{"compound": "orthorhombic NbAu", "space_group": "No. 67", "method": "r2SCAN meta-GGA", "net spin moment [μB per atom]": 0.00}
{"compound": "orthorhombic Sr2CaSb2", "space_group": "No. 72", "method": "r²SCAN+rVV10", "net spin moment [μB per atom]": 0.00}
{"compound": "tetragonal NdScGe", "space_group": "No. 139", "method": "r2SCAN meta-GGA", "remark": "4f moments left out", "net spin moment [μB per atom]": 0.33}
{"compound": "Ta2S3", "space_group": "P21/m", "method": "r²SCAN+rVV10", "net spin moment [μB per atom]": 0.00}